Zirconium substituting for yttrium in rhombohedral yttrium oxyfluoride (space group R-3m) was studied in r²SCAN with HSE06 band edges, where its zero-phonon line energy E_ZPL for capture of a hole by the defect with charge 0 equals 5.52 eV, its relaxation energy for hole capture in charge state 0 equals 1.23 eV, its average vibrational quantum for hole capture by a center of charge 0 equals 63 meV, its Huang–Rhys factor (lower bound) for hole capture in the 0 charge state equals 19.5, its classical hole capture barrier (q = 0) equals 3.74 eV and its emission maximum assuming radiative hole capture by a center of charge 0 equals 4.29 eV.
Within DFT-r2SCAN, a (110)-oriented MnFe3Al2 surface (space group Cmmm) (top layer Fe, then Mn and, on the other side, top layer Al, then Fe and Al) is found to have a mean surface excess energy per unit area of 2.23 J/m^2 and a half the trace of the mean surface stress tensor (tensile positive) of 1.7 N/m.
Within r²SCAN+rVV10 with HSE06 band edges, a native gold interstitial in Y3Au3Bi4 (space group I-43d) (under the most favorable growth conditions for the defect) is found to have a formation energy (charge +1, Fermi level at VBM) of 0.15 eV, a formation energy (charge 0, Fermi level at VBM) of 0.89 eV and a formation energy (charge -1, Fermi level at VBM) of 2.33 eV.
a (01-120)-oriented MgCd4Te5 surface (space group R3m) (top layer MgCd4Te5, then MgCd4Te5, from the bulk band edges) was studied in DFT-HSE06, where its VBM depth below vacuum equals 5.8 eV.